Computed values

Q: What does PBEsol give for the point defect V_Ti^{×} (site 4 of 4) in Ti3Te5 (No. 2) (32-atom supercell, Te-rich conditions)?
A: The formation energy is 0.6 eV.

Task: estimate the MACE-MPA-0 (machine-learned potential) result for Ag8Ga3 (C2/m).
Answer: formation enthalpy 0.0 eV/atom

Task: estimate the HSE12s result for a (100)-oriented surface of HfPdCuSi2 (No. 119) (7.5 Å thick).
Answer: electron work function 4.3 eV

Task: estimate the MACE-MPA-0 (machine-learned potential) result for a (11-20)-oriented surface of SrMgAg2Zn2 (No. 164) (9.0 Å thick).
Answer: surface energy 0.7 J/m^2

Task: estimate the LDA result for the point defect Co_Ni in Pu2Ni2Sn (No. 127) (dopant: Co, 25%) (remark: not the ground state; doubtful).
Answer: N(E) within ~0.4 eV of EF 2.691 states/eV per atom, spin polarisation of the electronic states near the Fermi level 77.11 %, total spin moment ms of the cell 19.2 Bohr magnetons and largest atomic spin magnetic moment 4.875 Bohr magnetons

Q: What does HSE06 give for the point defect Li_Pd (next to 7 Mg, 6 Pd and 1 Sn) in Mg5Pd6Sn (No. 10) (substituted fraction x = 1/12)?
A: The N(E) within ~0.4 eV of EF is 0.305 states/eV per atom.

Task: estimate the rVV10 result for a sheet of PbO (No. 186) (2-layer stack) (remark: doubtful).
Answer: ionisation energy 4.5 eV

Q: What does HSE06 give for a (010)-oriented surface of Fr2Na3Br5 (No. 12) (4.7 Å thick)?
A: The mean NN distance is 2.980 angstrom, the film thickness (nucleus to nucleus) is 3.831 angstrom and the minimum atomic pair distance r_min is 2.791 angstrom.

Task: estimate the HSE06 result for the point defect Cs_K in ordered K0.5Na0.5C (No. 62) (substituted fraction x = 1/8) (remark: doubtful: it includes the strain energy of another functional's geometry).
Answer: substitution energy E_sub 0.4 eV

Q: What does OFR2 give for Sn substituting for Ga in Ga2Se5 (I4/m) (1 in 8) (remark: doubtful: the moment doesn't fit the electron count, so bands are partly filled on this k-mesh)?
A: The total spin moment ms of the cell is 0.851 Bohr magnetons and the largest atomic spin magnetic moment is 0.141 Bohr magnetons.

Task: estimate the HSE06 result for the point defect V_Ca^{×} (site 2 of 3) in Ca5AuZn4 (No. 123) (supercell size: 40 atoms).
Answer: N(E) within ~0.4 eV of EF 0.569 states/eV per atom

Q: What does PBEsol give for the point defect Ga_Al (next to 10 Al and 3 Co) in Co2Al5 (No. 194) (substituted fraction x = 1/20)?
A: The substitution energy E_sub is 0.2 eV.

Task: estimate the TPSS result for the point defect La_Y in CaYPd4Al2 (No. 187) (substituted fraction x = 1/4).
Answer: N(E) within ~0.4 eV of EF 0.510 states/eV per atom

Q: What does HSE06 give for the point defect Si_As in BaMgAsF (No. 129) (substituted fraction x = 1/8) (remark: doubtful)?
A: The total spin moment ms of the cell is 1 Bohr magnetons and the largest atomic spin magnetic moment is 0.185 Bohr magnetons.

Task: estimate the r²SCAN result for a (001)-oriented surface of TaSi (No. 198) (5.0 Å thick).
Answer: N(E) within ~0.2 eV of EF 0.609 states/eV per atom

Task: estimate the PBEsol result for a (10-10)-oriented surface of Fe7Co2 (No. 164) (6.9 Å thick).
Answer: electron work function 4.4 eV